According to DFT (PBEsol), V_N⁰ (site 8 of 8) in Ge₂SiN₄ (Pm, monoclinic) (28-atom host supercell) has an average outward displacement of the defect's nearest neighbors of -0.123 Å and a max. displacement of host atoms of 0.171 Å.

According to r2SCAN meta-GGA, a free-standing 2D crystal of Hf₂SSe₃ (C2/m, monoclinic) (3-layer slab) has an ionisation energy of 5.89 eV.